- Mn2SnO4 in Imma, at 600 K: r2SCAN+U median free path (heat carriers) 45 nm, median speed (heat carriers) 3.2 km/s, median lifetime (heat carriers) 13 ps
- X1-Er2SiO5, at 600 K: DFT (r2SCAN) median free path (heat carriers) 7.2 nm, median speed (heat carriers) 2.6 km/s, median lifetime (heat carriers) 2.8 ps
- Ag2CdSiSeS3 in Cm, at 300 K: DFT (r2SCAN) median free path (heat carriers) 14 nm, median speed (heat carriers) 1.5 km/s, median lifetime (heat carriers) 8.3 ps
- Ac2NiO4 in I4/mmm, No. 139, at 300 K: r2SCAN+U median free path (heat carriers) 21 nm, median speed (heat carriers) 2.7 km/s, median lifetime (heat carriers) 7.8 ps